According to rev-vdW-DF2, Al(CH3)2Cl adsorbed on Al-terminated θ-CuAl2(001) precovered with 2.2 hfac per nm² (1.83 nm² cell, hfac: hexafluoroacetylacetonate) (remark: this method missed its lab check on clean surfaces; the layer rearranges into a lower form than its reference; the layer has a lower arrangement that the search missed; the search may have missed a lower arrangement of the layer; the clean surface's cell may differ in width; it binds differently on the clean surface) has a change in adsorption energy relative to the clean surface (positive = weaker binding) of 0.43 eV. At the PBE0-D3(BJ) on r2SCAN+rVV10 geometries level, one Ne atom in amorphous LaAlO3 (at one cell's bottleneck, in a ring of 1 Al, 3 La and 4 O atoms, centred 1.68 Å from the nearest atom of the undisturbed glass, closest contact Ne to O 2.40 Å) (remark: not checked against measurements; a learned potential made the glass; bonds of the glass change; a structure isn't fully relaxed; a lower site may be missing) shows an activation energy for diffusion, from the most stable site to the top of the easiest path through the glass of 1.22 eV. At the binary-encounter-Bethe (BEB) theory on G0W0 levels//ωB97X-D3(BJ) level, gaseous ZnMe(NiPr2) (name: (diisopropylamido)(methyl)zinc) (remark: not checked against measurements) shows an electron energy at which the ionization cross section peaks of 77 eV. According to ωB97X-D3(BJ), the homogeneous gas-phase protolytic reaction between ReF6 and N2H4 producing Re(NH2NH)F5 and HF has an activation entropy at 298 K and 1 bar relative to the separated reactants on the doublet surface of -188.9 J/(mol K) and a zero-point energy correction to the activation enthalpy from separated reactants (doublet pathway) of 3.5 kJ/mol. At the r2SCAN+rVV10 level, a wurtzite Al0.67Sc0.33N(0001) film sandwiched between two Mo(110) electrodes under short-circuit boundary conditions (8 cation planes thick, ordered alloy with zigzag chains of the rarer cation, bcc Mo strained to fit the film, single domain, with Y in place of all the outermost cations at its top interface, polarized away from the top interface, planes counted from the interface that the polarization points away from) (remark: not checked against measurements) shows a plane-resolved DOS at E = E_F in cation plane no. 1 of 0.58 per eV per cation, a plane-resolved DOS at E = E_F in cation plane no. 2 of 0.10 per eV per cation, a plane-resolved DOS at E = E_F in cation plane no. 3 of 0.013 per eV per cation, a plane-resolved DOS at E = E_F in cation plane no. 4 of 0.0022 per eV per cation, a plane-resolved DOS at E = E_F in cation plane no. 5 of 0.00054 per eV per cation and a plane-resolved DOS at E = E_F in cation plane no. 6 of 0.0015 per eV per cation. At the DFT (r2SCAN) level, an O atom (neighbours Ga at 1.82 Å (which has 4 O), Zn at 1.92 Å (4 O), Zn at 1.94 Å (4 O)) in non-crystalline Ga-Zn oxide of metal composition Ga:Zn = 1:2 (pristine structure from quench run 3) (remark: not checked against measurements; a learned potential made the glass) shows an initial-state contribution to the O 1s binding energy shift from the average over O atoms in the defect-free film of -0.63 eV. At the optB88-vdW//rev-vdW-DF2 level, the surface reaction HCOOH* → COOH* + H* over Rh(211) in the presence of 1.7 adsorbed acac groups per nm² (1.78 nm² cell, acac: acetylacetonate) (remark: not checked against measurements) shows a reaction energy at infinite separation of the adsorbed species of -0.86 eV. At the DFT (r2SCAN) level, an O atom (bonded to 2 In and 2 Zn; 3.08 Å from the defect) at an O vacancy with one H 3.5 Å away (charge -1; as H on metal; the missing O was bonded to 3 In and 1 Zn; the metals nearest to the vacant site are In at 1.9 Å, In at 2.2 Å, In at 2.2 Å, In at 2.4 Å and Zn at 2.9 Å) in amorphous In-Ga-Zn oxide (In:Ga:Zn = 4:2:3) (remark: such values missed their lab check; a learned potential made the glass; it may ionize in a larger cell; metals trap two of the electrons, and in HSE06 such forms are almost never as stable as charge +1) shows a ¹⁷O QCC (C_Q) of 3.07 MHz and an EFG asymmetry parameter η of 0.54. At the r2SCAN+rVV10 level, the band of the antisymmetric C-H stretch of CH3 bonded to N (the 2nd highest in wavenumber of 3 such; 3 modes per cell) at the reacting site after the step Hf-O-H* + SiH(NMe2)3 → Hf-O-SiH(NMe2)2* + HNMe2 (earlier: HfCl4 binds at O-H and loses Cl as HCl, then H2O replaces the grafted group's Cl with OH, releasing HCl (three times)) on α-cristobalite SiO2(101) surface with 4.9 single silanol groups per nm² (simulation cell of 1.6 nm²) (remark: such values missed their lab check in r2SCAN+rVV10; the product may have lower forms) shows a lowest harmonic normal-mode frequency within the band of 3046 cm^-1 and a highest harmonic normal-mode frequency within the band of 3070 cm^-1. According to transition-state theory on rev-vdW-DF2, a lone Zn ad-atom directly on TiC(100), with no layer in between (remark: the same calculation in r2SCAN+rVV10 missed its lab check on barriers; the prefactor is assumed, and may be tenfold off; only a scale, as the barrier is under 3 kT) has a site-to-site jump frequency per path along the easiest direction at 100 °C of 4.9e+11 s⁻¹, a site-to-site jump frequency per path along the easiest direction at 250 °C of 1.5e+12 s⁻¹ and a site-to-site jump frequency per path along the easiest direction at 400 °C of 3e+12 s⁻¹. At the r2SCAN+rVV10 level, the ligand transfer O* + GeF4 → O-GeF3* + F*, which hands F to a top Mo atom (originally bonded to 6 O) on bare α-MoO3(010) (1.29 nm² cell) (remark: the slab may be too thin) shows a ZPE correction to E_a (from the adsorbed state) of 0.01 eV, a ΔZPE of the transition state relative to the separated reactants of 0.03 eV, a zero-point energy contribution to the adsorption energy prior to reaction of 0.02 eV and a zero-point vibrational energy correction to the reaction energy, separated reactants to product of 0.04 eV. At the HSE06 ΔSCF on r2SCAN+rVV10 geometries level, a C atom (bonded to 2 H, C and Zn; one of 2 alike) of intact adsorbed ZnEt2 on NH2/NH-terminated β-Si3N4(10-10) with 4.5 NH2 nm⁻² and 4.5 NH nm⁻² (θ = 0.76 nm⁻²) (remark: not checked against measurements) shows a C 1s core-level shift vs. C bonded to 2 H, C and Zn in gas-phase ZnEt2 of -1.82 eV.